First-principles data

[DFT (r2SCAN)] SrAgSn3 (Cmcm, No. 63): N(E_F) = 0.30 per eV per atom